Compound & Space group & Functional & Result \\
\hline
AlGa$_2$AsSe$_3$ & No. 8 & r2SCAN+rVV10 & B/G 1.61; longitudinal sound velocity v$_L$ 4.26 km s⁻¹; transverse sound velocity 2.48 km s⁻¹; average sound velocity 2.75 km s⁻¹; Θ$_D$ 284 K; minimum lattice thermal conductivity 0.62 W m⁻¹ K⁻¹ \\
RuNiCsBr$_6$ & No. 149 & r2SCAN+U+rVV10 & formation energy from the elements -0.82 eV/atom \\
InNbTa & No. 107 & r2SCAN & unscreened intraband plasma energy 4.22 eV; lowest bare plasma energy over all polarisations 2.41 eV; lowest plasmon energy 17.95 eV; opaque-surface solar absorptance α$_{sol}$ 47 %; visible light transmittance of a 10 nm film 24 %; width of the energy range where the principal components of Re ε differ in sign 0.00 eV \\
Ru$_2$WSc & No. 123 & r2SCAN & L* 81; a* coordinate in CIELAB color space -1; yellowness (b*) 5; CIELAB chroma C* 5 \\
C$_{16}$H$_{16}$N$_4$O & No. 2 & r2SCAN+rVV10 & electron effective mass at 16° from [110] 5.7 m0; electron effective mass at 24° from [1$\bar{1}$0] 6.2 m0; electron effective mass at 6° from [10$\bar{1}$] 16 m0 \\
Sr2HfRuO6 & I4/m & r2SCAN & log-log slope of magnetic moment versus volume 0.09; incompressibility K 178 GPa \\
Zn$_4$ScY$_3$ & No. 166 & r2SCAN & mean imaginary part of the interband dielectric function from 800 to 2500 nm 14 \\
Ga2TeS2 & Cc & r2SCAN with spin–orbit coupling & valence-band spin-splitting energy 62 meV; spin-splitting coefficient α$_{VB}$ 0.64 eV Å; SOC-induced conduction-band spin splitting 10 meV; k-linear conduction-band spin-splitting coefficient 0.27 eV Å \\
Cu$_2$BiRbCl$_6$ & No. 148 & r2SCAN+rVV10 & electron DOS effective mass 1.0 m0; CB effective density of states at room temperature 2.6e+19 cm^-3; CB1–CB2 separation 0.53 eV; valence-band hole effective mass 21 m0; valence-band density-of-states effective mass 29 m0; effective DOS N$_v$ (T = 300 K) 4e+21 cm^-3 \\
AgMnHf$_2$ & No. 123 & r2SCAN & calculated band gap E$_g$ 0.00 eV \\
La4Pt6O19 & I23 & r2SCAN & total spin magnetization with SOC 1.79 μB per formula unit \\
La2ZnGe3 & Fmmm & r2SCAN & unscreened plasma frequency 3.07 eV; root-mean-square Fermi velocity 4.66 ×10⁵ m/s; interconnect figure of merit ρλ 27.2 ×10⁻¹⁶ Ω m²; smallest principal plasma frequency 2.29 eV; ħω_p (max) 3.44 eV; ρ$_{0λ}$ along the best axis 22.8 ×10⁻¹⁶ Ω m² \\